Task: estimate the BEEF-vdW result for HfVSb (space group No. 139) (+1% biaxial strain in the (110) plane, other dimensions held).
Answer: density of states within about 0.2 eV of the Fermi energy 0.592 states/eV per atom, elastic strain energy 3.943 meV per atom and direction-averaged in-plane stress σ_ip (positive for tension) 3.245 GPa